{"compound": "Ni6CaSi4", "space_group": "P-6m2", "method": "r2SCAN meta-GGA", "net magnetic moment [μB per atom]": 0.0}
{"compound": "Sc4TaN5", "space_group": "C2/m", "method": "anisotropic Eliashberg theory in r²SCAN", "superconducting temperature by anisotropic Eliashberg theory in r2SCAN [K]": 7.9}
{"compound": "Ta2Hf2C3 (10-14) surface", "space_group": "R-3m", "method": "DFT-LDA", "surface energy [J/m²]": 3.0}
{"compound": "Na2Nb4O11", "space_group": "R3c", "method": "r²SCANh", "formation energy [eV per atom]": -2.8}
{"compound": "CoFe4Ge", "space_group": "P4/mmm", "method": "r2SCAN meta-GGA", "remark": "the magnetic order is undecided", "net magnetic moment [μB per atom]": 2.0}
{"compound": "Zn2Ge3O8 (110) surface", "space_group": "P4_332", "method": "r2SCAN meta-GGA", "surface energy [J/m²]": 1.2}
{"compound": "CuK2Br3 (013) surface", "space_group": "Pnma", "method": "r2SCAN meta-GGA", "surface energy [J/m²]": 0.1}
{"compound": "Hf4CaN5", "space_group": "I4/m", "method": "r2SCAN meta-GGA", "volume [Å³ per atom]": 12}